Relaxed structures from a DFT study of As on N's site at the threading edge (a-type) dislocation in GaN (P63mc)

They can include metastable forms and reference structures, such as a clean host or a free molecule. Learned potentials proposed many of the starting structures, and made any amorphous part.

The defect in the dipole's cell (AsGa340N339), relaxed in r2SCAN:
680
Lattice="27.1075 0 -0.0001 1.6682 27.6389 -0.0003 0 0 10.3674" pbc="T T T"
Ga 19.452 0.197 0.003
Ga 22.817 0.21 -0.001
Ga 16.05 0.348 0.004
Ga 26.223 0.37 0.002
Ga 12.659 0.535 0.002
Ga 2.523 0.553 0.002
Ga 5.917 0.706 0.001
Ga 9.274 0.701 0.002
Ga 4.145 3.3 -0.001
Ga 7.603 3.472 0.001
Ga 13.755 17.239 0.001
Ga 10.713 17.376 0
Ga 15.402 19.969 0.006
Ga 2.94 20.062 -0.001
Ga 12.319 20.109 0.002
Ga 6.061 20.159 0
Ga 9.197 20.174 0.001
Ga 14.088 22.798 0.001
Ga 7.613 22.915 0
Ga 10.848 22.897 0.001
Ga 22.822 25.068 0.007
Ga 19.306 25.229 0.004
Ga 26.288 25.269 0.004
Ga 15.913 25.409 0.005
Ga 2.583 25.459 0.001
Ga 5.937 25.597 0
Ga 9.252 25.64 0.001
Ga 12.564 25.572 0.002
Ga 21.254 19.164 0.082
N 18.029 8.44 1.946
N 21.159 8.382 1.945
N 24.296 8.414 1.945
N 27.408 8.539 1.943
N 14.936 8.583 1.944
N 3.333 8.76 1.936
N 11.922 8.803 1.934
N 6.154 9.166 1.889
N 9.109 9.194 1.885
N 19.638 11.187 1.936
N 22.704 11.164 1.935
N 16.601 11.325 1.939
N 25.758 11.263 1.935
N 1.65 11.484 1.935
N 13.612 11.544 1.937
N 4.581 11.794 1.921
N 10.682 11.829 1.921
N 7.628 11.933 1.916
N 21.178 13.924 1.923
N 24.211 13.974 1.924
N 18.16 14.051 1.93
N 27.191 14.212 1.932
N 15.188 14.294 1.938
N 3.051 14.482 1.931
N 12.216 14.529 1.934
N 6.091 14.64 1.93
N 9.172 14.654 1.931
N 22.701 16.649 1.905
N 19.686 16.732 1.917
N 25.643 16.923 1.924
N 16.747 17.035 1.936
N 1.508 17.196 1.934
N 13.762 17.26 1.941
N 4.549 17.361 1.937
N 7.633 17.424 1.939
N 10.718 17.39 1.94
N 21.226 19.341 1.866
N 24.044 19.61 1.905
N 18.368 19.738 1.928
N 26.989 19.903 1.932
N 15.385 19.983 1.946
N 2.945 20.069 1.94
N 12.313 20.118 1.946
N 6.062 20.162 1.944
N 9.195 20.178 1.946
N 19.453 0.173 1.972
N 22.828 0.202 1.967
N 16.052 0.317 1.967
N 26.225 0.339 1.964
N 2.523 0.521 1.964
N 12.663 0.502 1.967
N 5.917 0.684 1.97
N 9.276 0.68 1.971
N 17.816 2.932 1.963
N 21.135 2.886 1.962
N 24.465 2.938 1.961
N 0.73 3.073 1.962
N 14.457 3.076 1.963
N 4.146 3.266 1.967
N 11.056 3.274 1.968
N 7.603 3.462 1.981
N 19.517 5.631 1.956
N 22.773 5.624 1.955
N 16.251 5.716 1.958
N 26.052 5.699 1.957
N 2.271 5.854 1.961
N 12.938 5.882 1.961
N 5.688 6.126 1.973
N 9.53 6.156 1.972
N 24.946 22.501 1.95
N 17.361 22.597 1.961
N 28.226 22.701 1.951
N 4.373 22.839 1.952
N 14.084 22.789 1.956
N 7.614 22.906 1.954
N 10.847 22.889 1.955
N 22.855 25.104 1.979
N 19.325 25.194 1.972
N 26.298 25.245 1.967
N 2.587 25.431 1.961
N 15.923 25.374 1.967
N 5.938 25.576 1.961
N 9.253 25.622 1.963
N 12.566 25.552 1.964
As 21.178 22.049 2.061
Ga 19.468 2.029 2.593
Ga 22.811 2.046 2.593
Ga 16.104 2.159 2.593
Ga 26.18 2.174 2.593
Ga 12.717 2.345 2.595
Ga 2.475 2.356 2.596
Ga 5.902 2.539 2.599
Ga 9.3 2.539 2.598
Ga 21.143 4.73 2.591
Ga 17.865 4.776 2.591
Ga 24.429 4.777 2.591
Ga 0.643 4.905 2.592
Ga 14.554 4.913 2.591
Ga 4.034 5.098 2.598
Ga 11.173 5.112 2.596
Ga 7.598 5.325 2.634
Ga 19.576 7.471 2.591
Ga 22.737 7.464 2.591
Ga 25.895 7.534 2.591
Ga 16.433 7.554 2.592
Ga 1.906 7.674 2.593
Ga 13.335 7.703 2.593
Ga 4.928 7.886 2.594
Ga 10.333 7.913 2.592
Ga 21.165 10.215 2.589
Ga 24.26 10.247 2.589
Ga 18.08 10.276 2.591
Ga 15.036 10.423 2.591
Ga 27.325 10.375 2.59
Ga 3.221 10.598 2.587
Ga 12.046 10.641 2.587
Ga 6.137 10.957 2.587
Ga 9.132 10.979 2.586
Ga 19.639 13.01 2.585
Ga 22.708 12.986 2.584
Ga 25.764 13.09 2.585
Ga 16.608 13.157 2.588
Ga 1.647 13.323 2.585
Ga 13.629 13.385 2.587
Ga 4.611 13.605 2.588
Ga 10.663 13.637 2.589
Ga 7.635 13.729 2.588
Ga 21.176 15.734 2.573
Ga 24.239 15.786 2.579
Ga 18.144 15.87 2.585
Ga 27.207 16.047 2.582
Ga 15.188 16.133 2.588
Ga 3.072 16.308 2.587
Ga 12.204 16.354 2.591
Ga 6.105 16.456 2.59
Ga 9.167 16.47 2.591
Ga 19.73 18.55 2.569
Ga 22.68 18.453 2.56
Ga 25.601 18.752 2.577
Ga 16.806 18.867 2.59
Ga 1.46 19.03 2.587
Ga 13.808 19.093 2.593
Ga 4.525 19.188 2.589
Ga 7.631 19.25 2.59
Ga 10.737 19.217 2.592
Ga 18.829 21.477 2.629
Ga 26.666 21.714 2.582
Ga 15.647 21.803 2.583
Ga 2.785 21.893 2.585
Ga 12.433 21.946 2.589
Ga 6.009 21.99 2.588
Ga 9.223 22.008 2.589
Ga 21.067 24.348 2.616
Ga 24.636 24.314 2.595
Ga 17.568 24.434 2.592
Ga 28.049 24.52 2.589
Ga 14.197 24.622 2.591
Ga 4.295 24.669 2.589
Ga 7.603 24.741 2.59
Ga 10.89 24.725 2.591
Ga 19.382 27.046 2.587
Ga 22.826 26.955 2.595
Ga 26.228 27.079 2.593
Ga 15.984 27.217 2.593
Ga 2.528 27.261 2.593
Ga 5.917 27.416 2.593
Ga 12.602 27.396 2.593
Ga 9.262 27.467 2.593
Ga 7.639 8.448 2.716
Ga 23.556 21.325 2.657
N 21.144 4.743 4.549
N 17.868 4.791 4.549
N 24.425 4.791 4.549
N 0.637 4.928 4.55
N 14.561 4.934 4.55
N 19.578 7.471 4.538
N 22.736 7.465 4.538
N 25.887 7.533 4.536
N 16.442 7.551 4.536
N 1.889 7.666 4.531
N 13.358 7.691 4.531
N 4.897 7.861 4.522
N 10.371 7.885 4.52
N 7.644 8.153 4.509
N 21.164 10.207 4.531
N 24.263 10.238 4.53
N 18.076 10.265 4.532
N 15.033 10.407 4.532
N 27.333 10.358 4.529
N 3.233 10.577 4.526
N 12.04 10.621 4.526
N 6.154 10.912 4.504
N 9.12 10.937 4.502
N 19.63 12.999 4.523
N 22.711 12.974 4.521
N 16.599 13.145 4.528
N 25.778 13.072 4.523
N 1.669 13.298 4.525
N 13.617 13.364 4.529
N 4.63 13.58 4.519
N 10.65 13.614 4.521
N 7.638 13.707 4.516
N 21.171 15.719 4.505
N 24.253 15.768 4.509
N 18.139 15.87 4.521
N 27.228 16.018 4.521
N 15.184 16.119 4.531
N 3.09 16.286 4.526
N 12.196 16.335 4.531
N 6.114 16.44 4.527
N 9.165 16.455 4.528
N 22.708 18.418 4.473
N 19.728 18.564 4.494
N 25.62 18.715 4.507
N 16.831 18.873 4.533
N 1.47 19.011 4.53
N 13.814 19.078 4.539
N 4.531 19.178 4.534
N 7.634 19.243 4.536
N 10.739 19.207 4.537
N 26.669 21.716 4.543
N 15.649 21.807 4.546
N 2.787 21.898 4.543
N 12.435 21.948 4.547
N 6.01 21.996 4.544
N 9.225 22.012 4.546
N 19.467 2.048 4.558
N 22.805 2.057 4.557
N 16.103 2.19 4.555
N 26.179 2.204 4.554
N 2.475 2.389 4.558
N 12.715 2.376 4.559
N 5.904 2.563 4.568
N 9.299 2.56 4.568
N 4.03 5.126 4.559
N 11.178 5.137 4.559
N 7.602 5.334 4.592
N 23.527 21.326 4.552
N 18.865 21.582 4.585
N 20.984 24.306 4.604
N 24.616 24.336 4.566
N 17.55 24.468 4.56
N 28.043 24.547 4.555
N 14.194 24.64 4.556
N 4.295 24.691 4.552
N 10.89 24.74 4.553
N 7.604 24.757 4.552
N 22.8 26.94 4.57
N 19.377 27.084 4.554
N 26.223 27.109 4.559
N 2.528 27.295 4.556
N 15.98 27.253 4.558
N 5.92 27.443 4.558
N 12.599 27.421 4.559
N 9.262 27.489 4.559
Ga 24.048 19.609 5.143
Ga 19.45 0.198 5.186
Ga 22.817 0.209 5.187
Ga 16.045 0.357 5.188
Ga 26.223 0.37 5.186
Ga 12.656 0.538 5.186
Ga 2.523 0.553 5.185
Ga 5.917 0.706 5.185
Ga 9.274 0.702 5.185
Ga 21.136 2.905 5.182
Ga 17.817 2.955 5.183
Ga 24.463 2.957 5.183
Ga 0.728 3.103 5.183
Ga 14.456 3.107 5.182
Ga 4.145 3.3 5.183
Ga 11.054 3.309 5.182
Ga 7.603 3.472 5.184
Ga 19.52 5.641 5.179
Ga 22.773 5.635 5.179
Ga 16.257 5.727 5.177
Ga 26.047 5.71 5.178
Ga 2.264 5.868 5.174
Ga 12.945 5.894 5.172
Ga 5.689 6.152 5.17
Ga 9.524 6.187 5.168
Ga 18.031 8.435 5.181
Ga 21.159 8.38 5.18
Ga 24.295 8.41 5.18
Ga 27.404 8.528 5.181
Ga 14.942 8.571 5.181
Ga 3.326 8.74 5.18
Ga 11.932 8.782 5.179
Ga 6.188 9.11 5.16
Ga 9.082 9.138 5.157
Ga 19.634 11.178 5.18
Ga 22.706 11.156 5.179
Ga 16.595 11.312 5.181
Ga 25.766 11.251 5.18
Ga 1.662 11.463 5.178
Ga 13.604 11.523 5.179
Ga 4.603 11.766 5.174
Ga 10.664 11.801 5.175
Ga 7.631 11.908 5.173
Ga 21.176 13.916 5.176
Ga 18.155 14.045 5.181
Ga 24.222 13.963 5.177
Ga 27.211 14.189 5.175
Ga 15.176 14.276 5.18
Ga 3.071 14.459 5.178
Ga 12.201 14.506 5.181
Ga 6.101 14.623 5.178
Ga 9.167 14.637 5.179
Ga 22.705 16.636 5.169
Ga 19.698 16.736 5.175
Ga 25.661 16.903 5.17
Ga 16.746 17.027 5.184
Ga 1.521 17.174 5.177
Ga 13.755 17.239 5.185
Ga 4.557 17.347 5.181
Ga 7.634 17.414 5.182
Ga 10.713 17.376 5.184
Ga 18.412 19.752 5.204
Ga 26.98 19.886 5.174
Ga 15.398 19.969 5.19
Ga 2.942 20.062 5.181
Ga 12.317 20.109 5.187
Ga 6.061 20.159 5.183
Ga 9.196 20.174 5.185
Ga 24.903 22.478 5.159
Ga 17.304 22.638 5.205
Ga 28.217 22.709 5.174
Ga 14.078 22.799 5.187
Ga 4.37 22.851 5.181
Ga 7.612 22.915 5.183
Ga 10.845 22.897 5.184
Ga 22.823 25.063 5.205
Ga 19.28 25.265 5.205
Ga 26.286 25.268 5.188
Ga 15.906 25.416 5.188
Ga 2.583 25.459 5.184
Ga 5.937 25.598 5.184
Ga 9.251 25.64 5.185
Ga 12.561 25.574 5.186
Ga 21.271 19.245 5.299
Ga 20.439 22.565 5.294
N 26.22 0.334 7.149
N 2.522 0.52 7.148
N 17.817 2.931 7.147
N 21.134 2.883 7.145
N 24.458 2.929 7.146
N 0.728 3.071 7.146
N 14.454 3.081 7.147
N 19.518 5.631 7.14
N 22.773 5.623 7.139
N 16.252 5.717 7.142
N 26.049 5.696 7.141
N 2.27 5.853 7.145
N 12.938 5.884 7.145
N 18.03 8.443 7.13
N 21.159 8.383 7.129
N 24.295 8.414 7.128
N 27.407 8.538 7.127
N 14.937 8.586 7.128
N 3.332 8.759 7.12
N 11.923 8.805 7.118
N 6.154 9.166 7.072
N 9.109 9.194 7.069
N 19.639 11.192 7.12
N 22.703 11.167 7.119
N 16.604 11.333 7.123
N 25.756 11.265 7.119
N 1.65 11.482 7.119
N 13.614 11.547 7.121
N 4.581 11.794 7.105
N 10.682 11.83 7.105
N 7.629 11.933 7.1
N 21.178 13.935 7.108
N 24.209 13.981 7.109
N 18.168 14.071 7.116
N 27.194 14.206 7.115
N 15.192 14.302 7.122
N 3.052 14.48 7.115
N 12.218 14.53 7.118
N 6.092 14.639 7.114
N 9.173 14.654 7.115
N 22.694 16.669 7.085
N 19.707 16.779 7.098
N 25.652 16.909 7.106
N 16.758 17.057 7.123
N 1.51 17.193 7.118
N 13.765 17.261 7.125
N 4.55 17.36 7.121
N 7.634 17.424 7.122
N 10.72 17.39 7.124
N 21.262 19.518 7.096
N 24.082 19.559 7.066
N 18.388 19.795 7.121
N 26.997 19.898 7.117
N 15.388 19.988 7.13
N 2.95 20.07 7.124
N 12.315 20.118 7.131
N 6.064 20.162 7.128
N 9.196 20.178 7.13
N 20.509 22.486 7.135
N 24.974 22.502 7.121
N 17.3 22.627 7.149
N 28.239 22.704 7.13
N 4.376 22.84 7.135
N 14.071 22.791 7.142
N 7.614 22.906 7.138
N 10.843 22.89 7.139
N 2.586 25.431 7.144
N 15.903 25.391 7.15
N 5.937 25.577 7.145
N 9.251 25.623 7.147
N 12.56 25.555 7.148
N 19.446 0.167 7.154
N 22.807 0.173 7.155
N 16.044 0.329 7.151
N 12.658 0.509 7.151
N 5.917 0.685 7.154
N 9.274 0.682 7.154
N 4.145 3.266 7.151
N 11.054 3.277 7.152
N 7.603 3.463 7.165
N 5.688 6.126 7.157
N 9.529 6.158 7.156
N 22.799 25.017 7.169
N 19.273 25.235 7.158
N 26.287 25.236 7.153
Ga 22.669 18.475 7.729
Ga 19.764 18.616 7.733
Ga 18.893 21.595 7.716
Ga 20.962 24.245 7.726
Ga 19.469 2.024 7.776
Ga 22.801 2.028 7.775
Ga 16.101 2.166 7.778
Ga 26.177 2.17 7.777
Ga 12.714 2.349 7.779
Ga 2.474 2.355 7.78
Ga 5.902 2.54 7.783
Ga 9.299 2.54 7.782
Ga 21.143 4.727 7.774
Ga 17.866 4.776 7.774
Ga 24.426 4.771 7.774
Ga 0.642 4.904 7.776
Ga 14.553 4.917 7.775
Ga 4.034 5.098 7.781
Ga 11.172 5.115 7.78
Ga 7.597 5.326 7.818
Ga 19.576 7.471 7.775
Ga 22.737 7.463 7.774
Ga 25.894 7.532 7.775
Ga 16.434 7.556 7.776
Ga 1.905 7.673 7.777
Ga 13.336 7.705 7.776
Ga 4.928 7.886 7.777
Ga 10.333 7.915 7.775
Ga 21.165 10.217 7.773
Ga 24.259 10.248 7.773
Ga 18.081 10.279 7.774
Ga 15.039 10.427 7.774
Ga 27.324 10.375 7.773
Ga 3.221 10.596 7.771
Ga 12.048 10.643 7.771
Ga 6.137 10.957 7.77
Ga 9.133 10.979 7.769
Ga 19.64 13.017 7.769
Ga 22.706 12.99 7.767
Ga 25.761 13.092 7.769
Ga 16.615 13.168 7.771
Ga 1.649 13.319 7.769
Ga 13.633 13.389 7.771
Ga 4.611 13.605 7.772
Ga 10.664 13.638 7.773
Ga 7.636 13.729 7.772
Ga 21.176 15.746 7.758
Ga 24.232 15.794 7.76
Ga 18.162 15.898 7.763
Ga 27.213 16.037 7.767
Ga 15.199 16.144 7.772
Ga 3.074 16.306 7.771
Ga 12.208 16.354 7.775
Ga 6.106 16.455 7.773
Ga 9.168 16.47 7.774
Ga 25.63 18.72 7.77
Ga 16.83 18.898 7.777
Ga 1.47 19.027 7.77
Ga 13.814 19.094 7.776
Ga 4.529 19.187 7.773
Ga 7.633 19.249 7.774
Ga 10.739 19.217 7.775
Ga 26.707 21.712 7.77
Ga 15.639 21.81 7.774
Ga 2.794 21.893 7.77
Ga 12.428 21.947 7.773
Ga 6.011 21.991 7.772
Ga 9.222 22.008 7.773
Ga 24.623 24.3 7.783
Ga 17.542 24.451 7.772
Ga 28.048 24.521 7.773
Ga 14.19 24.625 7.774
Ga 4.295 24.669 7.773
Ga 7.602 24.741 7.774
Ga 10.888 24.726 7.775
Ga 22.793 26.907 7.775
Ga 19.372 27.057 7.781
Ga 26.221 27.071 7.777
Ga 15.978 27.227 7.777
Ga 2.527 27.26 7.777
Ga 5.917 27.416 7.776
Ga 12.599 27.399 7.777
Ga 9.261 27.468 7.777
Ga 7.639 8.448 7.9
Ga 23.765 21.233 7.853
N 22.722 18.405 9.637
N 19.467 2.046 9.741
N 22.804 2.057 9.738
N 16.105 2.184 9.74
N 26.178 2.203 9.738
N 2.475 2.389 9.742
N 12.716 2.374 9.744
N 21.143 4.742 9.732
N 17.868 4.79 9.733
N 24.425 4.791 9.731
N 0.637 4.928 9.733
N 14.561 4.932 9.734
N 4.03 5.125 9.743
N 11.179 5.136 9.743
N 16.442 7.55 9.72
N 19.578 7.471 9.722
N 22.736 7.464 9.721
N 25.887 7.532 9.719
N 1.889 7.665 9.714
N 13.358 7.69 9.715
N 4.896 7.861 9.705
N 10.371 7.885 9.703
N 7.644 8.153 9.693
N 21.164 10.207 9.714
N 24.263 10.237 9.714
N 18.075 10.264 9.715
N 15.032 10.406 9.715
N 27.333 10.358 9.713
N 3.233 10.577 9.71
N 12.04 10.621 9.71
N 6.154 10.913 9.687
N 9.12 10.937 9.686
N 19.63 12.997 9.706
N 22.711 12.973 9.704
N 16.596 13.142 9.71
N 25.779 13.071 9.706
N 1.668 13.299 9.709
N 13.617 13.365 9.713
N 4.63 13.58 9.703
N 10.65 13.614 9.704
N 7.638 13.707 9.7
N 21.171 15.717 9.69
N 24.255 15.765 9.69
N 18.134 15.862 9.698
N 27.226 16.021 9.706
N 15.184 16.121 9.714
N 3.089 16.287 9.71
N 12.196 16.335 9.714
N 6.113 16.44 9.71
N 9.165 16.455 9.712
N 19.706 18.539 9.651
N 25.607 18.724 9.701
N 16.836 18.878 9.718
N 1.466 19.012 9.714
N 13.817 19.079 9.722
N 4.53 19.178 9.718
N 7.634 19.243 9.72
N 10.74 19.208 9.721
N 23.519 21.333 9.683
N 18.906 21.582 9.691
N 26.661 21.718 9.729
N 15.665 21.807 9.741
N 2.784 21.898 9.728
N 12.44 21.949 9.733
N 6.01 21.996 9.728
N 9.226 22.013 9.73
N 20.993 24.28 9.697
N 24.614 24.336 9.749
N 17.558 24.464 9.748
N 28.042 24.545 9.737
N 14.198 24.639 9.74
N 4.295 24.69 9.736
N 10.892 24.739 9.737
N 7.604 24.757 9.736
N 22.797 26.938 9.746
N 19.384 27.069 9.75
N 26.223 27.108 9.741
N 15.982 27.249 9.744
N 2.528 27.294 9.739
N 5.92 27.443 9.742
N 12.6 27.42 9.744
N 9.263 27.488 9.743
N 5.904 2.563 9.751
N 9.299 2.56 9.752
N 7.602 5.334 9.776
Ga 20.592 22.466 10.191
Ga 6.188 9.11 10.344
Ga 9.082 9.138 10.341
Ga 21.136 2.905 10.366
Ga 17.817 2.954 10.366
Ga 24.462 2.957 10.365
Ga 0.728 3.103 10.366
Ga 14.457 3.104 10.366
Ga 11.055 3.308 10.366
Ga 19.52 5.64 10.363
Ga 22.773 5.635 10.363
Ga 16.257 5.726 10.361
Ga 26.047 5.71 10.361
Ga 2.264 5.868 10.357
Ga 12.946 5.892 10.356
Ga 5.689 6.152 10.354
Ga 9.525 6.186 10.351
Ga 18.031 8.434 10.364
Ga 21.159 8.379 10.364
Ga 24.295 8.41 10.364
Ga 27.405 8.528 10.364
Ga 14.942 8.57 10.365
Ga 3.326 8.74 10.364
Ga 11.933 8.781 10.363
Ga 19.634 11.176 10.364
Ga 22.707 11.155 10.363
Ga 25.767 11.25 10.363
Ga 16.594 11.31 10.364
Ga 1.662 11.463 10.362
Ga 13.604 11.523 10.362
Ga 4.603 11.766 10.358
Ga 10.664 11.801 10.358
Ga 7.631 11.908 10.356
Ga 21.176 13.912 10.36
Ga 18.152 14.04 10.362
Ga 24.223 13.96 10.361
Ga 27.21 14.19 10.36
Ga 15.176 14.276 10.362
Ga 3.071 14.459 10.361
Ga 12.201 14.506 10.364
Ga 6.101 14.623 10.362
Ga 9.167 14.638 10.363
Ga 22.71 16.627 10.356
Ga 19.687 16.721 10.359
Ga 25.657 16.906 10.359
Ga 16.748 17.029 10.363
Ga 1.52 17.175 10.362
Ga 4.557 17.347 10.365
Ga 7.634 17.414 10.366
Ga 24.023 19.61 10.353
Ga 18.428 19.763 10.362
Ga 26.976 19.887 10.362
Ga 24.894 22.487 10.362
Ga 17.351 22.625 10.364
Ga 28.214 22.709 10.365
Ga 4.369 22.851 10.366
